DFT results

We ran r2SCAN+rVV10 and r2SCAN on PdSnS3 (space group C2/m) and found that its electron Fröhlich coupling constant is 0.353, its polaronic binding energy of a conduction electron is 10 meV, its conduction-band polaron mass is 0.45 m₀, its hole Fröhlich parameter αh is 0.620, its binding energy of the hole polaron is 18 meV and its h⁺ polaron eff. mass is 1.6 m₀.